| Compound | Space group | Case | Method | Remark | Result |
|---|---|---|---|---|---|
| a-SiO₂ with 4.1 surface OH sites per nm² | - | band of the twist of CH2 bonded to two C (mixed with the twist of CH2 bonded to C and Si; one mode per cell) at the reacting site before the step O-H* + O-Si(nPr)Cl2* → (O)2Si(nPr)Cl* + HCl (earlier: Si(nPr)Cl3 binds at O-H and loses Cl as HCl), 1.5 nm² surface cell | DFT (PBEsol) | such values missed their lab check in r2SCAN+rVV10; one small patch, and a learned potential made the glass | vibrational frequency in the harmonic approximation 1271 cm^-1 |
| P42/mnm SnO₂ containing 5.7×10²⁰ As atoms/cm³ in place of 2.08% of the Sn atoms | - | neutral dopants arranged periodically, fixed undoped r2SCAN cell, without spin-orbit interaction | LAK on r²SCAN geometries | not checked against measurements | Fermi velocity relative to that of the undoped band, corrected for supercell zone folding 0.95; fraction of spectral weight remaining in the unfolded band at the Fermi surface (FS) 80 %; arsenic admixture in the band at the Fermi energy 8.3 %; pre-doping band weight on the replaced atom at E_F 1.2 % |
| β-Si3N4(0001) with 6.0 NH2 and 6.0 NH per nm² | - | reaction N-H* + AlBr3 → N-AlBr2* + HBr (first ligand exchange), 1.50 nm² cell | HSE06-D3(BJ)//r²SCAN+rVV10 | r2SCAN+rVV10 missed its lab check on barriers; a higher saddle may lie on the way; the saddle may be that of another motion | transition-state energy above the adsorbed reactants 1.47 eV; barrier height measured from the separated reactants -1.12 eV; reverse activation energy from an intermediate 0.40 eV; overall barrier height including desorption, max(E_j − E_i) over all states i and later states j 1.85 eV |
| outward diffusion of F at the Si-terminated C49-TiSi2(021) surface | - | axes a < c < b, the most weakly bound atom of an adsorbed layer of 9.8 F atoms/nm² (8 per cell), with the others left on the surface, from its most stable site 2.37 to 4.73 Å deep to that up to 2.37 Å deep | r²SCAN+rVV10 on rescaled rev-vdW-DF2 geometries | not checked against measurements; the real surface would probably be partly covered by its own adatoms; a lower minimum on the inner side makes the barrier from there higher; the saddle leads to a state with a displaced host atom; not the effective barrier, as the route passes a lower minimum that would trap the atom | saddle-point energy relative to the initial site, ZPE not included 0.17 eV |
| the gas-phase abstraction Si(CH3)3(N(CH3)2) + Cl → Si(CH3)3(N(CH2)(CH3)) + HCl | - | - | r²SCAN-D4//ωB97X-D3(BJ) | - | enthalpy change of the reaction at 298 K -67.5 kJ mol⁻¹ |
| periclase (MgO) | - | Ga_Mg-Li_Mg complex, charge +1, spin 1/2, about Cs symmetry, nucleus: O with 5 Mg at 2.14 to 2.22 Å and 1 Li at 2.31 Å, with the most spin | DD-PBE0 on HSE06 geometries | HSE06, which gave the structure, may spread the hole too far | ¹⁷O A_iso -44.1 MHz; axial component of the ¹⁷O hyperfine tensor, (A∥ − A_iso)/2 -117 MHz; quadrupolar coupling constant χ of oxygen-17 -15.3 MHz; net spin within the atom's Voronoi cell 0.776 electrons |
| single tantalum adatom on copper (110) subjected to 1.5% in-plane biaxial compression | - | - | r²SCAN+rVV10 | not checked against measurements; the adatom is metastable, as it's lower once it enters or rearranges the surface; it may sink or react before it hops; the adatom is partly embedded, or the surface buckles under it | minimum activation energy for surface diffusion by hopping 0.219 eV; activation energy for surface diffusion by hopping, second-lowest-barrier direction 2.363 eV; E_exch, barrier for swapping with a top-layer atom 0.032 eV |
| amorphous In-Ga-O with In:Ga = 1:2 | - | Ga atom (bonded to 4 O; 3.67 Å from the defect) at an O vacancy (charge 0; the missing O was bonded to 1 In and 2 Ga; nearest metals In at 1.6 Å, Ga at 1.7 Å, Ga at 2.4 Å, Ga at 3.2 Å and Ga at 3.7 Å) | r2SCAN meta-GGA | such values missed their lab check; a learned potential made the glass | ⁷¹Ga NMR quadrupolar coupling parameter C_Q 14.2 MHz; asymmetry η_Q of the quadrupole coupling tensor 0.88 |
| an extra Zr atom in amorphous Ru50Ti50 | - | relaxed from the largest voids, mean over sites | r2SCAN meta-GGA | a learned potential made the glass | net Bader charge on Zr in the relaxed resting position 1.24 e; QTAIM atomic volume of Zr at the equilibrium position 14.4 Å³; μ(Zr) at the equilibrium site 0 Bohr magnetons; d_NN of Zr at its relaxed site 2.62 Å |
| outward diffusion of H at the Si-terminated hexagonal MoSi2(10-11) surface | - | the most weakly bound atom of an adsorbed layer of 9.8 H atoms/nm² (7 per cell), with the others left on the surface, from its most stable site up to 2.15 Å deep to that on the surface, no tunneling | r²SCAN+rVV10 + harmonic transition-state theory on rescaled rev-vdW-DF2 geometries and vibrations | not checked against measurements | lg(k/s⁻¹) at 200 °C 11.8; lg(k/s⁻¹) at 300 °C 12.1; lg(k/s⁻¹) at 400 °C 12.3 |
| amorphous InGaZnO4 | - | reaction Zn-O + H2 → Zn-H + H-O of one molecule with one Zn-O bond, at one 2.05 Å bond picked for a low transition state, with the attacked Zn bonded to 4 O, and the leaving O to 2 Ga and 2 Zn at angles of 99°, 113° and 126° to the bond | r²SCAN+rVV10 | this method missed its lab check on reaction energies; a learned potential made the glass; other bonds change too; the search is unsure in glasses with a metal; reducing the cations instead may be far more favourable | Gibbs free energy of reaction at 25 °C with each gas at 1 bar 1.04 eV; Gibbs free energy of reaction at 400 °C with each gas at 1 bar 1.52 eV; Gibbs free energy of reaction at 900 °C with each gas at 1 bar 2.16 eV |
| a free-standing (001) film of 6 cation layers cut from polar orthorhombic (Pca21) ZrO2 | - | polar axis c, 1×2 cell, with 2 × (OH⁻ added on the positive face and H⁺ added on the negative face), doped with 1 Ba for Zr and 1 O vacancy per 53 Å² cell, dopants in the outermost cation layer at the polarization's positive face | one-shot HSE06 on r²SCAN+rVV10 orbitals and geometries | not checked against measurements; includes a lasting rearrangement of the host; sensitive to the arrangement of H; the k-mesh can miss a band edge | ionisation energy E_I on the P+ side 7.51 eV; E_vac − E_VBM at the negative polar surface 6.30 eV; E_ea (positively polarised face) 2.51 eV; electron affinity E_vac − E_C on the side with negative bound polarization charge 1.30 eV; computed VBM–CBM gap (counting any surface states) 4.99 eV |
| Rh(CH2CHCH2)(CO)2 adsorbed on Si-terminated MnP-type RhSi(011) (axes b < a < c) precovered with 7.6 Cl per nm² | - | 1.58 nm² cell | optB88-vdW//rev-vdW-DF2 | a rough estimate, and no saddle | E_barrier for adlayer penetration, from the gas phase 0.18 eV |
| NiI₂* → NiI* + I* on the Ni/Si-terminated NiSi(010) surface (lattice parameters b < a < c) | - | - | harmonic transition-state theory on r²SCAN+rVV10//rev-vdW-DF2 | the same calculation in rev-vdW-DF2 missed its lab check on barriers | base-10 logarithm of the forward reaction rate constant in s⁻¹ at 200 °C 11.7; base-10 logarithm of the forward reaction rate constant in s⁻¹ at 300 °C 11.8; base-10 logarithm of the forward reaction rate constant in s⁻¹ at 400 °C 11.9; log10 of the reverse reaction rate per site in s⁻¹ at unit coverages and 300 °C 9.2 |
| hexagonal GaN | - | B_Ga-Beᵢ complex, lowest formation energy configuration for each q | r2SCAN meta-GGA | not checked against measurements | (2+/0) level relative to the valence band maximum 2.29 eV; linear pressure coefficient of ε(+2/0) − E_VBM 15 meV/GPa; linear pressure coefficient of E_CBM − ε(+2/0) 20 meV/GPa |
| clean bixbyite Y₂O₃(111) with 3.1 O/nm² exchanged for S | - | 1.94 nm² supercell | r²SCAN+rVV10 | - | vacuum-level shift ΔE_vac from the unmodified surface, with the slab-interior potential as reference 1.84 eV |
| Zn_6/Si(100)-p(2×2), clean, asymmetric dimers | - | minimum-energy configuration found, non-reacted with the surface | DFT (PBEsol) | the same calculation in r2SCAN+rVV10 missed its lab check | energy gain per atom on clustering of isolated adatoms (positive if clustering is favorable) 0.27 eV; detachment energy of one atom to an isolated adatom 0.65 eV; E_form per atom (vs. bulk metal) -0.08 eV; binding energy per atom relative to free atoms (positive = bound) 1.66 eV; energy required to break up into separate 4- and 2-atom clusters on the surface 1.03 eV; energy required to break up into separate 3- and 3-atom clusters on the surface 1.24 eV |
| amorphous Ga-Zn oxide (Ga:Zn = 1:1) | - | O atom (bonded to 2 Ga and 1 Zn at 1.81 to 1.89 Å), defect-free, quenched sample 3 | LAK on r²SCAN geometries | such values missed their lab check; a learned potential made the glass | C_Q(¹⁷O) 4.80 MHz |
| 4H-SiC(0001), with one OH on each top Si atom | - | ordered monolayer of the aminosilane C10H12F5NSi (O-H* + R-SiMe2(NMe2) → O-SiMe2R* + HNMe2, R = pentafluorophenyl), molecules packed at 2.44 per nm², 1 to a cell | optB88-vdW on rev-vdW-DF2 geometries | this kind of calculation missed its lab check; on the hexagonally stacked one of this polytype's two terraces; such changes were mostly too negative; the uncoated slab has two close forms, which differ in work function | ΔWF upon coating (vacuum-level offset, band bending not included) 0.80 eV |
| first-formed intermediate of Si-Si bond scission in SiH(SiH₃)₂-SiH₃ (cluster model of silicon) by HF₂⁻ in aqueous solution | - | 6 further explicit waters, etchant at 1 mol/L, associative path; at this point: adduct | B3LYP-D4/C-PCM | - | distance between the central Si and the leaving Si 2.491 Å; length of the new Si-F bond 1.874 Å; angle of the new bond relative to the bond to the leaving group 175 deg |
| reaction Al(N(CH3)2)(Me-amd)* → Al(Me-amd)* + N(CH3)2* on Al/Cu-terminated θ-CuAl2(101) | - | Me-amd: N,N'-dimethylacetamidinate | harmonic transition-state theory on optB88-vdW//rev-vdW-DF2 | the same calculation in rev-vdW-DF2 missed its lab check on barriers | base-10 logarithm of the forward reaction rate constant in s⁻¹ at 200 °C 5.4; base-10 logarithm of the forward reaction rate constant in s⁻¹ at 300 °C 6.8; base-10 logarithm of the forward reaction rate constant in s⁻¹ at 400 °C 7.8; log10 of the reverse reaction rate per site in s⁻¹ at unit coverages and 300 °C 10.6 |
| zinc-blende GaAs | F-43m | Te on As's site next to a vacancy of Ga, charge 0, spin 1, about C3v symmetry, nucleus: As with 3 Ga at 2.44 to 2.46 Å, with the most spin, mean of 3 alike | r²SCAN on HSE06 geometries | the ground state is unsure; probably depends on the cell's size | net spin within the atom's Voronoi cell 0.316 electrons |
| ordered Hf₀.₅Zr₀.₅O₂ | Pc, No. 7 | Y_Zr-V_O complex, 1Hf+2Zr-coordinated O site (mean 2.11 Å), net spin polarization 1 μB in the +2 charge state and 0 μB in the +1 charge state | r2SCAN meta-GGA | one charge would lose its carrier to a band; from an extrapolated curve; such barriers missed their lab check, and real ones can be far lower | electron capture barrier E_b (classical, CCD, initial charge state q = +2) 1.87 eV |
| SiF₂NH(SiH₂NH) ring (cluster model of silicon nitride) + F⁻ in water, cleavage of the Si-N bond of SiF₂-NH | - | associative attack at 1 molar etchant, with 3 more water molecules included explicitly | r²SCAN-D4/SMD//B3LYP-D4 | this method missed its lab check; ωB97M-V's Si-N barriers are far below those from measured etch rates | maximum Gibbs energy rise from the reactants or any minimum to a later transition state at 25 °C 27.3 kJ mol⁻¹; lg(k/s⁻¹) per bond from Eyring theory at 25 °C and c(etchant) = 1 mol/L 8.0 |